Computed values

r²SCAN (VASP) gives Pd_Al at the (111) intrinsic stacking fault in Al (Fm-3m) (vs. its position in the bulk host) (remark: not checked against measurements) an E_seg (hexagonal stacking, 1.2 Å from the fault midplane) of 0.047 eV, a segregation energy in a cubic-stacked layer 3.5 Å from the fault centre of 0.088 eV, a segregation energy in a cubic-stacked layer 5.8 Å from the fault centre of -0.036 eV and a segregation energy in a cubic-stacked layer 10.4 Å from the fault centre of -0.015 eV.
HSE06 predicts that Zn substituting for Al near the a-Al2O3/a-InGaZn4O7 interface (0.9 Å from interface 1 in a-Al2O3, coordinated by 4 O) (remark: one site in one model; the glass itself may hold the carrier; this method missed its lab check; includes rebonding) has a vertical trap level ET − EV(a-InGaZn4O7) for charge 0 → -1 of 2.54 eV, an E_rel (q: 0 → -1, after the vertical transition) of 1.91 eV and a 1D configuration coordinate offset ΔQ, charge states 0/-1 of 8.9 amu^½ Å.
ωB97X-D3(BJ) gives gaseous SiF3(O2CH)⁻ (doublet, anion of: trifluoro(formato)silane) a Hirshfeld charge of the silicon atom of 0.49 e, a lowest net atomic charge on F from Hirshfeld population analysis of -0.29 e, a highest q_Hirshfeld among the F atoms of -0.26 e, a Hirshfeld charge on the formato ligand of -0.68 e, a Hirshfeld spin population on the Si atom of 0.04 and a minimum stockholder (Hirshfeld) spin population at an individual F atom of 0.00.
harmonic transition-state theory on rev-vdW-DF2 gives dissociation of adsorbed SiI into I* and Si* on Mo(110) at a Si precoverage of 16.9 nm⁻² (1.12 nm² surface supercell) (remark: this method missed its lab check on clean surfaces' barriers; the surface itself rearranges; the barrier may be too high, as the path starts above the reactants' lowest state; the saddle has no imaginary mode on a rigid slab) a log10(k1/s⁻¹), forward step, T = 200 °C of 8.7, a log10(k1/s⁻¹), forward step, T = 300 °C of 9.5 and a log10(k1/s⁻¹), forward step, T = 400 °C of 10.0.
ωB97M-V//ωB97X-D3(BJ) predicts that the gas-phase dissociative electron attachment e⁻ + iPrOH → iPr⁻ + OH (parent molecule: isopropanol) (remark: not checked against measurements) has a thermodynamic threshold energy at 0 K of 4.30 eV.
DD-RSH-CAM + a hydrogenic model with r²SCAN's band mass predicts that O-site Cl (ClO) in rocksalt MgO (remark: the host's gap may be too wide; this method missed its lab check) has a (1+/0) donor level above the valence band of 8.47 eV and a donor ionization energy (1+/0) of 0.05 eV.
PBE0-D3(BJ) predicts that the gas-phase reaction SiCl3(O2CH) → SiHCl3 + CO2 (remark: not checked against measurements) has an enthalpy of activation at 298 K (one step) of 221.0 kJ mol⁻¹ and a one-step activation entropy at 298 K and 1 bar of -8 J/(mol K).
r²SCAN+rVV10 gives the etch step (*O)3SiH + HF(g) → (*O)2SiHF + *OH (HF breaking the Si-O back bond) on α-cristobalite SiO2(101) with 4.9 single silanols per nm² (1.63 nm² cell) (remark: charges from the smooth valence density) a net atomic charge of the reacting Si in the TS from Bader analysis of 3.10 e, a net atomic charge of the reacting O in the TS from Bader analysis of -1.56 e, a net atomic charge of the reacting F in the TS from Bader analysis of -0.81 e and a net atomic charge of the reacting H in the TS from Bader analysis of 0.70 e.
PBEsol predicts that Ru-vacancy-assisted migration of Ru-site Sn in hexagonal close-packed Ru (path: the lowest for long-range travel) (remark: a rival form or path lies close; this method missed its lab check) has a minimum eigenvalue of ΔPij = Pij(saddle) − ⟨Pij(ground state)⟩, averaged over orientations, P being the elastic dipole tensor (positive for expansion) of -1.8 eV, a middle eigenvalue of ΔP = P_saddle − ⟨P_ground state⟩, with ⟨ ⟩ the average over orientations (positive for lattice expansion) of 7.1 eV and a max. principal value of the migration dipole tensor, transition state minus orientational average of the ground state (> 0 for expansion) of 12.1 eV.
r2SCAN gives a Zn atom (bonded to 4 O at 1.90 to 2.10 Å) in low-density amorphous structure of InGaZnO4 at 5.53 grams per cubic centimetre (pristine, quenched model 8) (remark: such values missed their lab check; a learned potential made the glass) a ⁶⁷Zn quadrupolar coupling constant C_Q of 24.7 MHz and an EFG asymmetry parameter η of 0.44.
r²SCAN-D4/SMD//B3LYP-D4 predicts that the cleavage of the Si–N bond by aqueous HF2⁻ in the Si(CH3)3-NHSiH3 cluster model of SiCN (plus 3 explicit H2O, etchant conc. 1 M, proceeding associatively) (remark: this method missed its lab check; the change with temperature is unreliable; ωB97M-V's Si-N barriers are far below those from measured etch rates) has a log10 of the reaction rate per bond in 1/s from the Eyring equation at 80 °C with 1 M etchant of 0.1.
RPBE//rev-vdW-DF2 predicts that breakdown of Ir(PF3)3 already adsorbed on Al/Ir-terminated IrAl(110) into Ir(PF3)2* and PF3* (remark: this method puts whole depositions too far uphill) has a reaction energy for separately adsorbed reactants and products of -1.05 eV.
harmonic transition-state theory on RPBE//rev-vdW-DF2 gives the surface reaction Rh(C2H4)(CO)2_ads → Rh(CO)2_ads + C2H4_ads over Rh(111) (remark: DFT didn't follow the whole path) a log10(k1/s⁻¹), forward step, T = 200 °C of 3.8, a log10(k1/s⁻¹), forward step, T = 300 °C of 5.4, a log10(k1/s⁻¹), forward step, T = 400 °C of 6.5 and a log10 kb (s⁻¹ per site, unit coverages) at 300 °C of 7.9.
ωB97M-V//ωB97X-D3(BJ) predicts that the F⁻ + TaF2Cl dissociation channel of isolated TaF3Cl⁻ (remark: not checked against measurements) has an E_diss at 0 K of 4.38 eV.
PBE0-D3(BJ) on r²SCAN+rVV10 geometries predicts that the reaction In-O + HF → In-F + H-O of one molecule with one In-O bond in amorphous phase of In2O3 (for one 2.24 Å bond chosen for a low-energy transition state, attacked In bonded to 5 O, leaving O bonded to 4 In at 97°, 101° and 135° to that bond) (remark: the same calculation in r2SCAN+rVV10 missed its lab check on reaction energies; a learned potential made the glass; other bonds change too; the search is unsure in glasses with a metal; the molecule falls apart with no barrier) has an energy of reaction from the separated gas molecule and glass, negative when energetically favored of -0.76 eV.
ωB97M-V//ωB97X-D3(BJ) predicts that the gas-phase dissociative ionization e⁻ + SiHClBr → SiHBr⁺ + Cl + 2 e⁻ (remark: not checked against measurements) has a thermodynamic threshold energy at 0 K of 12.24 eV.
r2SCAN gives cleavage along the (110) plane of TiAl3 (I4/mmm) (D022 structure, cut between atomic planes 1.35 Å apart, with Al outermost on one side and Ti and Al on the other) (remark: r2SCAN probably overstates the clean faces' magnetism) a cleavage stress σ at an opening of 1.4 Å (unrelaxed) of 16.3 GPa, a cleavage stress σ at an opening of 1.9 Å (unrelaxed) of 7.93 GPa, a cleavage stress σ at an opening of 2.6 Å (unrelaxed) of 2.62 GPa and a cleavage stress σ at an opening of 3.6 Å (unrelaxed) of 0.76 GPa.
r2SCAN predicts that Ga-site Co (CoGa) in zincblende GaP (F-43m) (charge state -1, 3 unpaired electrons) has a shortest Co–P distance around Co (×4) of 2.28 Å and a radial force constant kr between Co and each of its 4 nearest P neighbours of 5.8 eV/Å².
r2SCAN predicts that an O atom (bonded to 3 Ga; 2.46 Å from the defect) at an O vacancy (charge +2; the missing O was bonded to 3 Ga; nearest metals Ga at 1.7 Å, Ga at 2.1 Å, Ga at 2.2 Å, Ga at 2.4 Å and Ga at 3.2 Å) in non-crystalline In-Ga oxide of metal composition In:Ga = 1:5 (remark: not checked against measurements; a learned potential made the glass; without the cell's charged background, about 0.2 eV higher per unit of positive charge; with the core hole its sign may differ) has an O 1s binding energy shift in the initial-state approximation, relative to the O mean in the pristine film of -0.10 eV and an O 1s binding energy shift in the initial-state approximation, relative to the same atom without the defect of 0.04 eV.
PBEsol (partly with r²SCAN force constants) + T-matrix and Boltzmann transport predicts that O-site As (AsO) in α-Al2O3 (defect charge +5, off-center As resembling an interstitial next to a vacancy, scattering by free carriers excluded, 1e20 defects per cm³, mean over crystal directions) (remark: the same calculation in r2SCAN missed its lab check on dopants that give free carriers; the defect's scattering is probably a little low; rough, as an atom is too loosely held to be harmonic) has a phonon thermal conductivity at 300 K with mean free paths limited to 20 nm by boundary scattering of 8.61 W/(m·K), a phonon thermal conductivity at 300 K with mean free paths limited to 100 nm by boundary scattering of 12.2 W/(m·K) and a phonon thermal conductivity at 300 K with mean free paths limited to 1000 nm by boundary scattering of 16.0 W/(m·K).
transition-state theory on r²SCAN+rVV10 gives the reaction HfCp(NMe2)3 → C11H22HfN3* + H* (by C-H scission; HfCp(NMe2)3 = (cyclopentadienyl)tris(dimethylamido)hafnium) at a full inhibitor layer of butylamine (bound by BuNH2 → C4H10N* + ½ H2; 6.1 per nm²), less one molecule per cell, on clean Cu(111) surface (10 Pa gas pressure, 1.48 nm² cell) (remark: not checked against measurements; a higher saddle may lie on the way; a surface atom is drawn up, over an unknown barrier; an unconfirmed saddle; with estimated vibrations) an activation energy of the reaction from the adsorbed state, from the local Arrhenius slope at 250 °C of 2.43 eV, a log10 of the prefactor of the reaction from the adsorbed state in s⁻¹ at 250 °C of 12.7, a log k (base 10, k in s⁻¹) for the surface reaction from the adsorbed state at 250 °C of -10.7 and a log10 of the probability of reaction per gas-surface collision at 250 °C of -25.4.
r²SCAN+rVV10//rev-vdW-DF2 predicts that the surface reaction CH3CHC_ads → CH2CHC_ads + H_ads on Al3Sc(111), Al/Sc termination (remark: the same calculation in rev-vdW-DF2 missed its lab check) has an activation barrier relative to the adsorbed reactant of 0.78 eV.
PBE0-D3(BJ)/SMD//B3LYP-D4 with no outer waters gives [Hf(OH)6]2- + C6H8O7 = [Hf(C6H5O7)(OH)3]2- + 3 H2O (aqueous) (ligand, in any protonation state: citrate) (remark: not checked against measurements, and ωB97M-V/SMD's mean absolute error on binding constants is 8.1 log units) a log10(Keq) at T = 25 °C of 31.7.
RPBE + transition-state theory with r²SCAN vibrations predicts that the Si vacancy on the Si termination of C49-phase HfSi2(021) (bulk-terminated surface) (remark: the same calculation in r2SCAN missed its lab check on pure metals' adatoms; another, rearranged cut of this plane is lower; this ideal face wouldn't be stable in equilibrium) has a decimal logarithm of the defect diffusivity in cm²/s for surface migration along [100] at 300 °C of -9.6, a base-10 logarithm of the surface mass-transport coefficient δD in cm³ s⁻¹ in the [100] direction at 100 °C, stoichiometric material of -29.4, a base-10 logarithm of the surface mass-transport coefficient δD in cm³ s⁻¹ in the [100] direction at 300 °C, stoichiometric material of -22.6 and a base-10 logarithm of the surface mass-transport coefficient δD in cm³ s⁻¹ in the [100] direction at 400 °C, stoichiometric material of -20.7.